cubic FeS₂ by r²SCAN → calculated band gap 0.9 eV